Calculations on W5Mo3 (P4/mmm) with r2SCAN yield a formation energy of 0.0 eV per atom.